DFT results

Within r²SCAN with HSE06 band edges, Hf5Si3 on Si(111), with Sn segregation (remark: this method failed its lab check) is found to have an n-type SBH of 0.39 eV and a p-type SBH of 0.72 eV.
Within r²SCAN, CuS on β-Ga2O3(100) is found to have an interfacial energy of 1.27 J/m^2.
Co(0001) in contact with baddeleyite-structured HfO2(001) was studied in r²SCAN+rVV10, where its interfacial separation equals 1.48 angstrom.
I41/amd TbVO4(110) on I-42d SiO2(001) was studied in r²SCAN+rVV10, where its d_min (film–substrate) equals 1.64 angstrom.